Simulation summary

hexagonal Zn3AuSc3Si2 [P-62m] by GGA-PBEsol => single-crystal elastic constant C33 188.9 GPa, single-crystal elastic constant C44 89.15 GPa, polycrystalline Poisson's ratio ν (Hill average) 0.246, longitudinal wave speed cL in a polycrystal 5.623 km/s, polycrystalline transverse sound velocity 3.262 km/s, elastic-constant Debye temperature TD 422.8 K
tetragonal La2Mg3Ba [P4/mmm] by GGA-PBEsol => single-crystal elastic constant C33 39.89 GPa, single-crystal elastic constant C44 29.13 GPa, ħω_p (directional average) 2.996 eV, in-plane Drude plasma frequency 3.085 eV, c-axis unscreened plasma energy 2.809 eV, ρ0λ averaged over transport directions 19.44 10⁻¹⁶ Ω m²
tetragonal AlFeGe [P4/nmm] by HSE => single-crystal elastic constant C33 313.9 GPa, single-crystal elastic constant C44 66.23 GPa, polycrystalline Poisson's ratio ν (Hill average) 0.251, longitudinal wave speed cL in a polycrystal 6.607 km/s, polycrystalline transverse sound velocity 3.811 km/s, elastic-constant Debye temperature TD 523.2 K
ZrPdSi [P-6m2] by GGA-PBEsol => single-crystal elastic constant C33 183.6 GPa, single-crystal elastic constant C44 86.11 GPa, ω_max(Γ) of the simulation cell 351.8 cm-1, ħω_p (directional average) 4.332 eV, in-plane Drude plasma frequency 3.527 eV, c-axis unscreened plasma energy 5.606 eV
Mg2Rh [P-3m1] by GGA-PBEsol => single-crystal elastic constant C33 164.7 GPa, single-crystal elastic constant C44 26.62 GPa, ħω_p (directional average) 5.121 eV, in-plane Drude plasma frequency 5.192 eV, c-axis unscreened plasma energy 4.977 eV, ρ0λ averaged over transport directions 11.91 10⁻¹⁶ Ω m²
tetragonal Cu8Ir [I4/mmm] by GGA-PBEsol => single-crystal elastic constant C33 227.6 GPa, single-crystal elastic constant C44 98.48 GPa, polycrystalline Poisson's ratio ν (Hill average) 0.353, longitudinal wave speed cL in a polycrystal 4.928 km/s, polycrystalline transverse sound velocity 2.347 km/s, elastic-constant Debye temperature TD 346.4 K
tetragonal Ru2CaP2 [I4/mmm] by GGA-PBEsol => single-crystal elastic constant C33 142.3 GPa, single-crystal elastic constant C44 76.81 GPa, ω_max(Γ) of the simulation cell 419.2 cm-1, polycrystalline Poisson's ratio ν (Hill average) 0.206, longitudinal wave speed cL in a polycrystal 6.195 km/s, polycrystalline transverse sound velocity 3.770 km/s
trigonal HfWSe3Te [P3m1] by rVV10 => single-crystal elastic constant C33 54.59 GPa, single-crystal elastic constant C44 8.92 GPa, polycrystalline Poisson's ratio ν (Hill average) 0.342
tetragonal Cu2AgI4 [P-42m] by GFN1-xTB (tight binding) => single-crystal elastic constant C33 25.54 GPa, single-crystal elastic constant C44 10.02 GPa, polycrystalline Poisson's ratio ν (Hill average) 0.321, longitudinal wave speed cL in a polycrystal 2.488 km/s, polycrystalline transverse sound velocity 1.276 km/s, elastic-constant Debye temperature TD 132.5 K
La2Al2Se [R-3m] by HSE => single-crystal elastic constant C33 85.01 GPa, single-crystal elastic constant C44 52.63 GPa, polycrystalline Poisson's ratio ν (Hill average) 0.215, longitudinal wave speed cL in a polycrystal 4.984 km/s, polycrystalline transverse sound velocity 3.002 km/s, elastic-constant Debye temperature TD 330.9 K
tetragonal Pt4Ta [I4/m] by GGA-PBEsol => single-crystal elastic constant C33 393.0 GPa, single-crystal elastic constant C44 138.5 GPa, polycrystalline Poisson's ratio ν (Hill average) 0.336, longitudinal wave speed cL in a polycrystal 4.539 km/s, polycrystalline transverse sound velocity 2.258 km/s, elastic-constant Debye temperature TD 303.6 K
Mg3RhAg2 [P4/mmm] by r²SCAN => single-crystal elastic constant C33 97.44 GPa, single-crystal elastic constant C44 60.74 GPa, polycrystalline Poisson's ratio ν (Hill average) 0.281, longitudinal wave speed cL in a polycrystal 4.679 km/s, polycrystalline transverse sound velocity 2.584 km/s, elastic-constant Debye temperature TD 334.4 K
tetragonal ZnY5 [P4/mmm] by GGA-PBEsol => single-crystal elastic constant C33 68.12 GPa, single-crystal elastic constant C44 36.90 GPa, ħω_p (directional average) 3.002 eV, in-plane Drude plasma frequency 3.394 eV, c-axis unscreened plasma energy 1.999 eV, ρ0λ averaged over transport directions 17.20 10⁻¹⁶ Ω m²
tetragonal Ga2MgSe4 [P-42m] by HISS => single-crystal elastic constant C33 58.40 GPa, single-crystal elastic constant C44 25.67 GPa, polycrystalline Poisson's ratio ν (Hill average) 0.279, longitudinal wave speed cL in a polycrystal 4.086 km/s, polycrystalline transverse sound velocity 2.261 km/s, elastic-constant Debye temperature TD 255.9 K
trigonal Hf2SSe2Te [P3m1] by rVV10 => single-crystal elastic constant C33 42.46 GPa, single-crystal elastic constant C44 10.57 GPa, polycrystalline Poisson's ratio ν (Hill average) 0.242
trigonal AlIn5P4As2 [P3m1] by GGA-PBEsol => single-crystal elastic constant C33 123.4 GPa, single-crystal elastic constant C44 27.43 GPa, polycrystalline Poisson's ratio ν (Hill average) 0.292, HV (empirical estimate) 4.762 GPa, longitudinal wave speed cL in a polycrystal 4.744 km/s, polycrystalline transverse sound velocity 2.572 km/s
tetragonal NbFr2SeBr5 [I4mm] by GGA-PBEsol => single-crystal elastic constant C33 15.80 GPa, single-crystal elastic constant C44 6.59 GPa, polycrystalline Poisson's ratio ν (Hill average) 0.284, longitudinal wave speed cL in a polycrystal 1.862 km/s, polycrystalline transverse sound velocity 1.022 km/s, elastic-constant Debye temperature TD 104.0 K
trigonal Al2NiZn3La2 [P3m1] by GGA-PBEsol => single-crystal elastic constant C33 77.85 GPa, single-crystal elastic constant C44 35.30 GPa, polycrystalline Poisson's ratio ν (Hill average) 0.307, longitudinal wave speed cL in a polycrystal 4.391 km/s, polycrystalline transverse sound velocity 2.317 km/s, elastic-constant Debye temperature TD 283.9 K
CsCuS [P63/mmc] by GGA-PBEsol => single-crystal elastic constant C33 74.69 GPa, single-crystal elastic constant C44 18.82 GPa, polycrystalline Poisson's ratio ν (Hill average) 0.258, longitudinal wave speed cL in a polycrystal 3.954 km/s, polycrystalline transverse sound velocity 2.258 km/s, elastic-constant Debye temperature TD 257.6 K
tetragonal TiBa2S2Te2 [I4/mmm] by GGA-PBEsol => single-crystal elastic constant C33 82.91 GPa, single-crystal elastic constant C44 9.44 GPa, polycrystalline Poisson's ratio ν (Hill average) 0.312, longitudinal wave speed cL in a polycrystal 3.805 km/s, polycrystalline transverse sound velocity 1.987 km/s, elastic-constant Debye temperature TD 217.6 K
trigonal ScInRb2S4 [P-3m1] by GGA-PBEsol => single-crystal elastic constant C33 93.50 GPa, single-crystal elastic constant C44 26.92 GPa, polycrystalline Poisson's ratio ν (Hill average) 0.265, longitudinal wave speed cL in a polycrystal 4.684 km/s, polycrystalline transverse sound velocity 2.650 km/s, elastic-constant Debye temperature TD 303.8 K
hexagonal Nb2MgB6 [P6/mmm] by HSEsol => single-crystal elastic constant C33 502.3 GPa, single-crystal elastic constant C44 254.1 GPa, polycrystalline Poisson's ratio ν (Hill average) 0.136, longitudinal wave speed cL in a polycrystal 10.39 km/s, polycrystalline transverse sound velocity 6.744 km/s, elastic-constant Debye temperature TD 1060 K
trigonal SnLi2STe2 [P3m1] by GGA-PBEsol => single-crystal elastic constant C33 47.34 GPa, single-crystal elastic constant C44 21.13 GPa, polycrystalline Poisson's ratio ν (Hill average) 0.344, longitudinal wave speed cL in a polycrystal 3.075 km/s, polycrystalline transverse sound velocity 1.498 km/s, elastic-constant Debye temperature TD 176.5 K
hexagonal AlNbZrC [P6_3mc] by GGA-PBEsol => single-crystal elastic constant C33 256.4 GPa, single-crystal elastic constant C44 121.2 GPa, polycrystalline Poisson's ratio ν (Hill average) 0.222, longitudinal wave speed cL in a polycrystal 7.121 km/s, polycrystalline transverse sound velocity 4.255 km/s, elastic-constant Debye temperature TD 562.1 K